First-principles data

When initially bare Si(100), with buckled dimers (p(2×2)), after adsorbing 8.5 Cl per nm² (1.18 nm² cell) is calculated with rev-vdW-DF2//r2SCAN+rVV10 (remark: a rebuilt layer, which a real surface needn't reach; r2SCAN+rVV10 missed its lab check on level shifts), the change in vacuum level on surface modification, aligned to the potential in the slab interior is 0.66 eV.